Simulation summary

At the r2SCAN+SOC level, p-type carriers in N<sub>2</sub>W in No. 227 (remark: The undoped crystal's own electrons and holes change the coefficient by 10 μV/K or more up to 10¹⁸ per cm³ at 900 K, and the second set's often at heavier doping and lower temperature too. Those values hang on the gap, and on giving electrons and holes the same relaxation time. r2SCAN usually makes a gap too narrow. HSE06 gives these bands a gap of 1.36 eV) shows a Seebeck coefficient at 300 K (doping 1e+18 per cm³) of 633 μV/K, a Seebeck coefficient at 300 K (doping 1e+19 per cm³) of 434 μV/K, a Seebeck coefficient at 300 K (doping 1e+20 per cm³) of 237 μV/K and a Seebeck coefficient at 300 K (doping 1e+21 per cm³) of 58 μV/K.